| Compound | Space group | Case | Method | Remark | Result |
|---|---|---|---|---|---|
| CdAl2SnO6 | R3 | neutral vacancy on the Cd sublattice, 40-atom cell | PBEsol+SOC | - | net spin moment of the cell 1.999 μB; largest spin moment on one atom 0.284 μB; largest orbital moment on one atom, in size 0.004 μB |
| InGaAl4As6 | Pm | neutral Ga on the As site (site 5 of 6), 24-atom cell | DFT-PBEsol | doubtful | net spin moment of the cell 0.152 μB; largest spin moment on one atom 0.022 μB |
| AgZnPO4 (silver zinc phosphate) | I-4 | substitutional Sn impurity at the P site, 1 in 5 | TASK | - | net spin moment of the cell 0.999 μB; largest spin moment on one atom 0.136 μB |
| ScNbO4 (scandium niobate) | C2/m | substitutional Fe impurity at the Sc site, 1 in 6 | DFT-r2SCAN | - | net spin moment of the cell 5 μB; largest spin moment on one atom 4.004 μB |
| In7N2P3As2 | Cm | substitutional Sn impurity at the As site (site 1 of 2), 25% Sn | DFT-PBEsol | doubtful | net spin moment of the cell 0.230 μB; largest spin moment on one atom 0.060 μB |
| Fe3O4 (iron(II,III) oxide) | I41/amd | substitutional Pb impurity at the Fe site (6-fold site), 1 in 12 | HSE12 | - | net spin moment of the cell 50 μB; largest spin moment on one atom 4.253 μB |
| yavapaiite-type BaHfP2O8 | - | substitutional Ge impurity at the P site, 1 in 6 | MS-B86bl | - | net spin moment of the cell 1 μB; largest spin moment on one atom 0.685 μB |
| Ru2Co2PtAl5 | P4mm | neutral vacancy on the Al sublattice (site 2 of 5), 40-atom cell | DFT-PBEsol | doubtful | net spin moment of the cell 0.000 μB |